Calculated properties

the aqueous equilibrium [TaO(OH)3(H2O)2] + NCS⁻ + H⁺ ⇌ [Ta(NCS)(OH)4(H2O)] + H2O, ligand, in any protonation state: thiocyanate / DLPNO-CCSD(T)/CBS//B3LYP-D4 plus ωB97M-V/SMD solvation with no outer waters and a literature proton hydration energy (remark: not checked against measurements, and ωB97M-V/SMD's mean absolute error on binding constants is 8.1 log units) / log_10 K (25 °C) 3.6
aqueous ligand substitution [SnF(OH)<sub>3</sub>(H<sub>2</sub>O)<sub>2</sub>] + HF → [SnF<sub>2</sub>(OH)<sub>2</sub>(H<sub>2</sub>O)<sub>2</sub>] + H<sub>2</sub>O / ωB97M-V/SMD//B3LYP-D4 with 12 explicit outer waters (remark: not checked against measurements, and ωB97M-V/SMD's mean absolute error on binding constants is 1.8 log units) / log_10 K (25 °C) 6.8 / standard reaction free energy ΔG° at 25 °C -38.5 kJ mol⁻¹
aqueous equilibrium [TaO(OH)4(H2O)]⁻ + C2H2O4 ⇌ [Ta(C2O4)(OH)4]⁻ + 2 H2O, ligand, in any protonation state: oxalate / ωB97M-V/SMD//B3LYP-D4 with 12 explicit outer waters plus a DLPNO-CCSD(T) correction found without them (remark: not checked against measurements, and ωB97M-V/SMD's mean absolute error on binding constants is 1.8 log units) / log_10 K (25 °C) 10.8
proton-assisted ligand exchange of aqueous [Pt(OH)<sub>4</sub>(H<sub>2</sub>O)<sub>2</sub>] with Cl⁻ ([Pt(OH)<sub>4</sub>(H<sub>2</sub>O)<sub>2</sub>] + Cl⁻ + H⁺ ⇌ [PtCl(OH)<sub>3</sub>(H<sub>2</sub>O)<sub>2</sub>] + H<sub>2</sub>O) / DLPNO-CCSD(T)/CBS//B3LYP-D4 plus ωB97M-V/SMD solvation with no outer waters and a literature proton hydration energy (remark: not checked against measurements, and ωB97M-V/SMD's mean absolute error on binding constants is 8.1 log units) / log_10 K (25 °C) 16.2
formation of [Ti(C<sub>2</sub>O<sub>4</sub>)(OH)<sub>2</sub>(H<sub>2</sub>O)<sub>2</sub>] from [Ti(OH)<sub>4</sub>(H<sub>2</sub>O)<sub>2</sub>] and C<sub>2</sub>H<sub>2</sub>O<sub>4</sub> in aqueous solution with release of 2 H<sub>2</sub>O, ligand, in any protonation state: oxalate / PBE0-D3(BJ)/SMD//B3LYP-D4 with no outer waters (remark: not checked against measurements, and ωB97M-V/SMD's mean absolute error on binding constants is 8.1 log units) / log_10 K (25 °C) 14.3
aqueous conversion of [WO<sub>4</sub>]²⁻ to [WO<sub>3</sub>F(OH)]²⁻ by uptake of one neutral HF molecule / ωB97M-V/SMD//B3LYP-D4 with no outer waters (remark: not checked against measurements, and ωB97M-V/SMD's mean absolute error on binding constants is 8.1 log units) / log_10 K (25 °C) 4.7 / standard reaction free energy ΔG° at 25 °C -26.6 kJ mol⁻¹
the aqueous equilibrium [MoO2(OH)2(H2O)] + C6H6O3 ⇌ [MoO2(C6H5O3)(OH)(H2O)] + H2O, ligand, in any protonation state: maltolate / r2SCAN-D4/SMD//B3LYP-D4 with no outer waters (remark: not checked against measurements, and ωB97M-V/SMD's mean absolute error on binding constants is 8.1 log units) / log_10 K (25 °C) 6.7
the aqueous equilibrium [Ti(OH)4(H2O)2] + C3H7NO2 ⇌ [Ti(C3H6NO2)(OH)3(H2O)] + 2 H2O, ligand, in any protonation state: L-alaninate / ωB97M-V/C-PCM//B3LYP-D4 with no outer waters (remark: not checked against measurements, and ωB97M-V/SMD's mean absolute error on binding constants is 8.1 log units) / log_10 K (25 °C) 11.2
the aqueous equilibrium [Zr(OH)4(H2O)2] + CH4N2O ⇌ [Zr(CH4N2O)(OH)4(H2O)] + H2O, ligand, in any protonation state: urea / r2SCAN-D4/SMD//B3LYP-D4 with 12 explicit outer waters (remark: not checked against measurements, and ωB97M-V/SMD's mean absolute error on binding constants is 1.8 log units) / log_10 K (25 °C) 0.4
formation of [Ti(C<sub>2</sub>H<sub>4</sub>NO<sub>2</sub>)(OH)<sub>3</sub>(H<sub>2</sub>O)] from [Ti(OH)<sub>4</sub>(H<sub>2</sub>O)<sub>2</sub>] and C<sub>2</sub>H<sub>5</sub>NO<sub>2</sub> in aqueous solution with release of 2 H<sub>2</sub>O, ligand, in any protonation state: glycinate / PBE0-D3(BJ)/SMD//B3LYP-D4 with no outer waters (remark: not checked against measurements, and ωB97M-V/SMD's mean absolute error on binding constants is 8.1 log units) / log_10 K (25 °C) 9.2
solution-phase reaction HF + [HfF(OH)<sub>5</sub>]²⁻ → H<sub>2</sub>O + [HfF<sub>2</sub>(OH)<sub>4</sub>]²⁻ (solvent: water) / LC-ωPBE-D3(BJ)/SMD//B3LYP-D4 with no outer waters (remark: not checked against measurements, and ωB97M-V/SMD's mean absolute error on binding constants is 8.1 log units) / log_10 K (25 °C) 13.9
aqueous ligand substitution [MoO<sub>2</sub>(C<sub>2</sub>H<sub>4</sub>NO<sub>2</sub>)(OH)(H<sub>2</sub>O)] + C<sub>2</sub>H<sub>5</sub>NO<sub>2</sub> → [MoO<sub>2</sub>(C<sub>2</sub>H<sub>4</sub>NO<sub>2</sub>)(C<sub>2</sub>H<sub>5</sub>NO<sub>2</sub>)(OH)] + H<sub>2</sub>O, ligand, in any protonation state: glycinate / DLPNO-CCSD(T)/CBS//B3LYP-D4 plus ωB97M-V/SMD solvation with no outer waters (remark: not checked against measurements, and ωB97M-V/SMD's mean absolute error on binding constants is 8.1 log units) / log_10 K (25 °C) 3.9
complex formation in water (C<sub>2</sub>H<sub>4</sub>O<sub>3</sub> + [TiO(OH)<sub>4</sub>]²⁻ → [TiO(C<sub>2</sub>H<sub>2</sub>O<sub>3</sub>)(OH)<sub>2</sub>]²⁻ + 2 H<sub>2</sub>O), ligand, in any protonation state: glycolate / r2SCAN-D4/SMD//B3LYP-D4 with 12 explicit outer waters (remark: not checked against measurements, and ωB97M-V/SMD's mean absolute error on binding constants is 1.8 log units) / log_10 K (25 °C) 11.1
[WO<sub>2</sub>Cl(OH)<sub>3</sub>]²⁻(aq) + Cl⁻(aq) + H⁺(aq) ⇌ [WO<sub>2</sub>Cl<sub>2</sub>(OH)<sub>2</sub>]²⁻(aq) + H<sub>2</sub>O / r2SCAN-D4/SMD//B3LYP-D4 with no outer waters and a literature proton hydration energy (remark: not checked against measurements, and ωB97M-V/SMD's mean absolute error on binding constants is 8.1 log units) / log_10 K (25 °C) 10.9
[BF<sub>3</sub>(OH)]⁻ + HF = [BF<sub>4</sub>]⁻ + H<sub>2</sub>O (aqueous) / ωB97M-V/SMD//B3LYP-D4 with 12 explicit outer waters (remark: not checked against measurements, and ωB97M-V/SMD's mean absolute error on binding constants is 1.8 log units) / log_10 K (25 °C) 3.1 / standard reaction free energy ΔG° at 25 °C -17.9 kJ mol⁻¹
reaction [Zr(OH)<sub>4</sub>(H<sub>2</sub>O)<sub>2</sub>] + NCS⁻ + H⁺ ⇌ [Zr(NCS)(OH)<sub>3</sub>(H<sub>2</sub>O)<sub>2</sub>] + H<sub>2</sub>O in aqueous solution, ligand, in any protonation state: thiocyanate / ωB97M-V/SMD//B3LYP-D4 with 12 explicit outer waters (remark: not checked against measurements, and ωB97M-V/SMD's mean absolute error on binding constants is 1.8 log units) / log_10 K (25 °C) 5.1 / standard reaction free energy ΔG° at 25 °C -29.0 kJ mol⁻¹
aqueous conversion of [MoO<sub>3</sub>(C<sub>2</sub>H<sub>3</sub>O<sub>2</sub>)(OH)]²⁻ to [MoO<sub>3</sub>(C<sub>2</sub>H<sub>3</sub>O<sub>2</sub>)<sub>2</sub>(H<sub>2</sub>O)]²⁻ by uptake of one neutral C<sub>2</sub>H<sub>4</sub>O<sub>2</sub> molecule, ligand, in any protonation state: acetate / ωB97M-V/SMD//B3LYP-D4 with no outer waters (remark: not checked against measurements, and ωB97M-V/SMD's mean absolute error on binding constants is 8.1 log units) / log_10 K (25 °C) 1.0 / standard reaction free energy ΔG° at 25 °C -5.9 kJ mol⁻¹
the aqueous equilibrium [VO2(OH)2]⁻ + HF ⇌ [VO2F(OH)]⁻ + H2O / PBE0-D3(BJ)/SMD//B3LYP-D4 with no outer waters (remark: not checked against measurements, and ωB97M-V/SMD's mean absolute error on binding constants is 8.1 log units) / log_10 K (25 °C) 7.8
ligand exchange [VOF(OH)(H<sub>2</sub>O)<sub>3</sub>]⁺ + HF → [VOF<sub>2</sub>(H<sub>2</sub>O)<sub>3</sub>]⁺ + H<sub>2</sub>O in water / ωB97M-V/SMD//B3LYP-D4 with 12 explicit outer waters plus a DLPNO-CCSD(T) correction found without them (remark: not checked against measurements, and ωB97M-V/SMD's mean absolute error on binding constants is 1.8 log units) / log_10 K (25 °C) 1.0
reaction [TiO(SO<sub>4</sub>)(H<sub>2</sub>O)<sub>4</sub>] + HSO<sub>4</sub>⁻ + H⁺ ⇌ [Ti(SO<sub>4</sub>)<sub>2</sub>(H<sub>2</sub>O)<sub>4</sub>] + H<sub>2</sub>O in aqueous solution, ligand, in any protonation state: sulfate / PBE0-D3(BJ)/SMD//B3LYP-D4 with no outer waters and a literature proton hydration energy (remark: not checked against measurements, and ωB97M-V/SMD's mean absolute error on binding constants is 8.1 log units) / log_10 K (25 °C) -4.5
reaction of [NbO(OH)₄(H₂O)]⁻ with H₄SiO₄ in water to give [NbO(H₃SiO₄)(OH)₃(H₂O)]⁻ and H₂O, ligand, in any protonation state: silicate / ωB97M-V/SMD//B3LYP-D4 with no outer waters (remark: not checked against measurements, and ωB97M-V/SMD's mean absolute error on binding constants is 8.1 log units) / log_10 K (25 °C) 4.4 / standard reaction free energy ΔG° at 25 °C -25.1 kJ mol⁻¹
aqueous ligand substitution [TaF<sub>2</sub>(OH)<sub>3</sub>(H<sub>2</sub>O)] + HF → [TaF<sub>3</sub>(OH)<sub>2</sub>(H<sub>2</sub>O)] + H<sub>2</sub>O / ωB97M-V/SMD//B3LYP-D4 with no outer waters (remark: not checked against measurements, and ωB97M-V/SMD's mean absolute error on binding constants is 8.1 log units) / log_10 K (25 °C) 6.0 / standard reaction free energy ΔG° at 25 °C -34.4 kJ mol⁻¹
the aqueous equilibrium [Zr(OH)4(H2O)2] + CH2O2 ⇌ [Zr(CHO2)(OH)3(H2O)2] + H2O, ligand, in any protonation state: formate / ωB97M-V/SMD//B3LYP-D4 with 12 explicit outer waters (remark: not checked against measurements, and ωB97M-V/SMD's mean absolute error on binding constants is 1.8 log units) / log_10 K (25 °C) 4.9 / standard reaction free energy ΔG° at 25 °C -28.0 kJ mol⁻¹
aqueous equilibrium [NbO(OH)4(H2O)]⁻ + C2H5NO2 ⇌ [NbO(C2H4NO2)(OH)3]⁻ + 2 H2O, ligand, in any protonation state: glycinate / ωB97M-V/C-PCM//B3LYP-D4 with no outer waters (remark: not checked against measurements, and ωB97M-V/SMD's mean absolute error on binding constants is 8.1 log units) / log_10 K (25 °C) 8.9
ligand exchange [VO<sub>2</sub>(H<sub>2</sub>O)<sub>4</sub>]⁺ + C<sub>3</sub>H<sub>4</sub>O<sub>4</sub> → [VO<sub>2</sub>(C<sub>3</sub>H<sub>4</sub>O<sub>4</sub>)(H<sub>2</sub>O)<sub>3</sub>]⁺ + H<sub>2</sub>O in water, ligand, in any protonation state: malonate / ωB97M-V/SMD//B3LYP-D4 with 12 explicit outer waters plus a DLPNO-CCSD(T) correction found without them (remark: not checked against measurements, and ωB97M-V/SMD's mean absolute error on binding constants is 1.8 log units) / log_10 K (25 °C) -4.0
formation of [Ta(C<sub>2</sub>H<sub>4</sub>NO<sub>2</sub>)(OH)<sub>4</sub>] from [TaO(OH)<sub>3</sub>(H<sub>2</sub>O)<sub>2</sub>] and C<sub>2</sub>H<sub>5</sub>NO<sub>2</sub> in aqueous solution with release of 2 H<sub>2</sub>O, ligand, in any protonation state: acetohydroxamate / r2SCAN-D4/SMD//B3LYP-D4 with 12 explicit outer waters (remark: not checked against measurements, and ωB97M-V/SMD's mean absolute error on binding constants is 1.8 log units) / log_10 K (25 °C) 7.8
formation of [TiO(C<sub>7</sub>H<sub>3</sub>NO<sub>4</sub>)(H<sub>2</sub>O)<sub>3</sub>] from [Ti(OH)<sub>4</sub>(H<sub>2</sub>O)<sub>2</sub>] and C<sub>7</sub>H<sub>5</sub>NO<sub>4</sub> in aqueous solution with release of 2 H<sub>2</sub>O, ligand, in any protonation state: dipicolinate / r2SCAN-D4/SMD//B3LYP-D4 with 12 explicit outer waters (remark: not checked against measurements, and ωB97M-V/SMD's mean absolute error on binding constants is 1.8 log units) / log_10 K (25 °C) 15.4
[TiOCl<sub>2</sub>(OH)<sub>2</sub>]²⁻(aq) + Cl⁻(aq) + H⁺(aq) ⇌ [TiOCl<sub>3</sub>(OH)]²⁻(aq) + H<sub>2</sub>O / ωB97M-V/C-PCM//B3LYP-D4 with no outer waters and a literature proton hydration energy (remark: not checked against measurements, and ωB97M-V/SMD's mean absolute error on binding constants is 8.1 log units) / log_10 K (25 °C) 6.8
aqueous equilibrium [Hf(OH)4(H2O)2] + NO3⁻ + H⁺ ⇌ [Hf(NO3)(OH)3(H2O)3], ligand, in any protonation state: nitrate / ωB97M-V/SMD//B3LYP-D4 with 12 explicit outer waters (remark: not checked against measurements, and ωB97M-V/SMD's mean absolute error on binding constants is 1.8 log units) / log_10 K (25 °C) 4.6 / standard reaction free energy ΔG° at 25 °C -26.3 kJ mol⁻¹
aqueous equilibrium [AsO2(OH)2]⁻ + C3H4O4 ⇌ [As(C3H2O4)(OH)4]⁻, ligand, in any protonation state: malonate / r2SCAN-D4/SMD//B3LYP-D4 with no outer waters (remark: not checked against measurements, and ωB97M-V/SMD's mean absolute error on binding constants is 8.1 log units) / log_10 K (25 °C) -0.6
aqueous ligand substitution [MoF(OH)<sub>3</sub>(H<sub>2</sub>O)<sub>2</sub>] + HF → [MoF<sub>2</sub>(OH)<sub>2</sub>(H<sub>2</sub>O)<sub>2</sub>] + H<sub>2</sub>O / PBE0-D3(BJ)/SMD//B3LYP-D4 with 12 explicit outer waters (remark: not checked against measurements, and ωB97M-V/SMD's mean absolute error on binding constants is 1.8 log units) / log_10 K (25 °C) 3.5
the aqueous equilibrium [MoO3(OH)]⁻ + Cl⁻ + H⁺ ⇌ [MoO3Cl]⁻ + H2O / ωB97M-V/SMD//B3LYP-D4 with 12 explicit outer waters plus a DLPNO-CCSD(T) correction found without them (remark: not checked against measurements, and ωB97M-V/SMD's mean absolute error on binding constants is 1.8 log units) / log_10 K (25 °C) -0.7